Simulation summary

Formula & Space group & Case & Functional & Lowest optical-branch frequency at the BZ center (negative for an imaginary mode) [cm⁻¹] \\
\hline
NiAl7 & I4/mmm, #139 & +3.6% biaxial strain in the (001) plane & DFT-PBEsol & 36.13 \\
BaNiSTe & Pmm2 & - & PET-OMat-S (machine-learned potential) & -114.7 \\
HfWO5 & I4mm & - & PET-MAD-S 1.6 (machine-learned potential) & -171.0 \\
Hf2Nb2VC5 & R3m & - & PET-MAD-S 1.6 (machine-learned potential) & 92.01 \\
alpha-GeTe & R3m, #160 & - & PET-OMAD-S (machine-learned potential) & 73.93 \\
ZnCl2 & R-3m, #166 & - & DFT (LDA) & 135.2 \\
PF4Cl & P4/nmm, #129 & - & PET-MAD-S 1.6 (machine-learned potential) & 37.81 \\
ZnGeN2 & P-6m2, #187 & - & rVV10 & -214.6 \\
GaBAsP & R3m, #160 & +1.5% uniaxial strain along [1-100], other dimensions held & r2SCAN+rVV10 & 102.6 \\
SnGeTe2 & R-3m & +2.4% biaxial strain in the (0001) plane & MACE-MPA-0 (machine-learned potential) & -59.70 \\
cubic perovskite CaSnO3 & - & - & DFT-PBE & -138.4 \\
BaGa2Al2 & C2/m, #12 & - & SevenNet-l3i5 (machine-learned potential) & 42.91 \\
InGa2As3 & Imm2, #44 & +4.5% uniaxial strain along [001] & DFT-PBE & 58.22 \\
PbSrHf2O6 & P4mm, #99 & on the lattice of PbSrTi2O6 & DFT-PBE & -60.38 \\
Sn3SSe2 & Immm & - & DFT-PBEsol & 22.44 \\
HfVN2 & P-6m2, #187 & - & PET-OMAD-S (machine-learned potential) & 168.7 \\